Computed values

Task: estimate the HSE06 result for W9TeO30 (P21).
Answer: volume 13.6 Å³/atom

Task: estimate the r²SCAN result for the (011) surface plane of NbVN3 (Cmcm).
Answer: work function 4.94 eV

Q: What does r2SCAN+rVV10 give for Cs2Ir8BeAl5Ge2 (I4/mmm)?
A: The mean surface energy of the equilibrium shape is 0.32 J/m², the share of the equilibrium shape on its main form of face is 88 %, the flatness of the equilibrium shape is 13.54, the elongation of the equilibrium shape is 1 and the sphericity of the equilibrium shape is 0.38.

Q: What does r²SCAN give for CoIr2B2 (R-3m)?
A: The largest atomic moment is 1.19 μB, the magnetisation is 0.26 T, the size of the spin polarisation at Fermi level is 37 % and the lead of parallel spins over the best other order is 27.6 meV per magnetic atom.

Task: estimate the PBEsol result for K2Pt8P (Amm2).
Answer: magnetic moment 0.00 μB/atom

Task: estimate the rev-vdW-DF2 result for CaSnF6 (R-3).
Answer: formation energy -3.15 eV/atom

Q: What does r²SCAN give for CuZr4Se4S4 (F-43m)?
A: The shear modulus is 33 GPa and the Young's modulus is 84 GPa.

Task: estimate the r²SCAN result for MgSn(BO3)2 (R-3).
Answer: electron effective mass 0.71 m_e

Task: estimate the r2SCAN+rVV10 result for LiSr4AsTe2Se (P63/mmc).
Answer: formation energy -1.83 eV/atom

Task: estimate the r2SCAN+rVV10 result for a neutral Mg vacancy in Mg2MnN2 (Ibca) (Mg-rich).
Answer: formation energy 3.08 eV

Task: estimate the r²SCAN result for a neutral vacancy on the Se sublattice (V_Se) in Pd7Se4 (P21212) (Se-rich).
Answer: formation energy 1.97 eV

Q: What does r²SCAN give for the (0001) surface plane of AlSi2AsTe6 (R3)?
A: The surface energy is 0.04 J/m2.

Task: estimate the HSE06 result for LiBa2AgSe2F2 (P-4m2).
Answer: volume 22.2 Å³/atom

Task: estimate the r²SCAN result for CoRuTe4 (P21/c).
Answer: density 8.40 g/cm³, energy above competing phases 37 meV/atom, cohesive energy 3.60 eV/atom and states at Fermi level 0.32 per eV per atom

Task: estimate the PBEsol result for Mo2Tc2C3 (P63/mmc).
Answer: bulk modulus 368 GPa

Task: estimate the r²SCAN result for Ga15TcON15 (Cm).
Answer: largest atomic moment 2.73 μB, magnetisation 0.00 T and lead of parallel spins over the best other order -4 meV per magnetic atom

Task: estimate the r²SCAN result for the (100) surface plane of TaNb2Re3 (Pm).
Answer: surface energy 3.22 J/m2

Task: estimate the HSE06+D3 result for Hg3(BF4)2S2 (I-4).
Answer: volume 16.3 Å³/atom

Q: What does r²SCAN give for silver subfluoride (Ag2F)?
A: The density is 8.77 g/cm³, the energy above competing phases is -35 meV/atom, the cohesive energy is 3.05 eV/atom and the states at Fermi level is 0.11 per eV per atom.
Experimentally, it has a density of 8.57 g/cm³.

Task: estimate the r²SCAN result for ordered Mg0.8Cd0.2O (I4/m).
Answer: volume 10.2 Å³/atom

Q: What does r²SCAN give for TiMo2As2S2 (P63/mmc)?
A: The density is 6.08 g/cm³, the energy above competing phases is 109 meV/atom, the cohesive energy is 4.69 eV/atom and the states at Fermi level is 0.20 per eV per atom.

Task: estimate the r2SCAN+rVV10 result for the (11-26) surface plane of CuGeAsTe (R3m).
Answer: surface energy 0.55 J/m2

Task: estimate the r²SCAN result for GeO2 (Pbcn).
Answer: shear modulus 153 GPa and Young's modulus 381 GPa
As measured, GeO2 (amorphous, glass) has a Young's modulus of 43.3 GPa. As measured, GeO2 (rutile structure, P42/mnm) has a shear modulus of 150.8 GPa (298 K, isotropic average).

Task: estimate the G0W0@r2SCAN result for Li3Mg2Be2Al3S10 (I-42d).
Answer: calculated least direct gap by G0W0 with spin-orbit coupling 5.36 eV and calculated excess of the least direct gap over the band gap by G0W0 with spin-orbit coupling 0.00 eV